Computed values

At the r2SCAN level, Cu₂AgSn (Fm-3m) shows a theoretical band gap of 0.0 eV.